C$_6$H$_{16}$CdN$_2$O$_{11}$ [C2/c] by r2SCAN+rVV10 => average Bader charge of N -1.32 e, average Bader charge of H 0.49 e, average Bader charge of Cd 1.41 e, average Bader charge of C 1.22 e, average Bader charge of O -1.26 e
C$_5$H$_6$N$_3$Br [P-1] by r2SCAN+rVV10 shifted to the HSE06 gap => threshold energy for direct absorption of 1 per micrometer 3.81 eV, calculated E$_{onset}$ − E$_g$ 0.06 eV, threshold energy for direct absorption of 10 per micrometer 3.98 eV, α at 589 nm (direct transitions only) 0.00 per μm, ideal solar cell efficiency for a 0.5 μm thick absorber with direct absorption only 0.2 %
hexagonal TmH$_3$ [P-3c1] by r²SCAN => average Bader volume of Tm 13.4 Å3, average Bader volume of H 7.4 Å3
NaLiSnO$_3$ [C2/m] by r2SCAN shifted to the HSE06 gap => RI (long-wavelength limit) 1.78, electronic contribution to the dielectric constant 3.17, n at 589 nm 1.81, birefringence in the long-wavelength limit 0.049, refractive-index anisotropy at 589 nm 0.053, reciprocal dispersive power 41
SrAg$_2$Au$_4$ [I4/mmm] by r²SCAN => DOS at the Fermi level (SOC included) 0.36 per eV per atom
C15 TaCr$_2$ by r²SCAN => plasma frequency 4.16 eV, root mean square (RMS) electron velocity on the Fermi surface 3.24 ×10⁵ m/s, figure of merit ρ$_{0λ}$ 10.2 ×10⁻¹⁶ Ω m²
Mg$_4$Ir$_3$Zn [I4/mmm] by r²SCAN => magnitude of the Zn quadrupole coupling constant 8.75 MHz, highest zero-field quadrupole resonance frequency of the Zn nuclei 2.62 MHz
Cs$_2$LiF$_3$ [C2/m] by r²SCAN => ΔE(VB1–VB2) 0.01 eV
C12H22Cl2MgN10O6 [P-1] by r2SCAN+rVV10 => magnitude of the Cl quadrupole coupling constant 4.90 MHz, highest zero-field quadrupole resonance frequency of the Cl nuclei 2.54 MHz
LaCoAl$_4$ [Pmma] by r²SCAN => 400–700 nm absorption cross section per volume of a sphere in water in the small-particle limit 11 μm²/μm³, 700–1350 nm absorption cross section per volume of a sphere in water in the small-particle limit 2.9 μm²/μm³
BaPd$_2$Bi$_2$ [I4/mmm] by r2SCAN+rVV10 => 400–700 nm absorption cross section per volume of a sphere in water in the small-particle limit 24 μm²/μm³, 700–1350 nm absorption cross section per volume of a sphere in water in the small-particle limit 7.9 μm²/μm³
Y$_3$AlN$_2$ [P6$_3$/mmc] by r²SCAN => plasma frequency 3.65 eV, root mean square (RMS) electron velocity on the Fermi surface 5.16 ×10⁵ m/s, figure of merit ρ$_{0λ}$ 19.6 ×10⁻¹⁶ Ω m², plasma frequency along the direction where it is lowest 1.20 eV, highest plasma frequency ω$_p$ in any direction 4.40 eV, electrical resistivity times electron mean free path (ρ·λ) for transport along the best axis 13.8 ×10⁻¹⁶ Ω m²